Computed values

r²SCAN predicts that MgZn2Te3 [Cm] (+3% uniaxial strain parallel to [100]) has a strain energy per atom of 4.500 meV atom⁻¹ and a uniaxial stress (+ tensile, − compressive) of 1.590 GPa.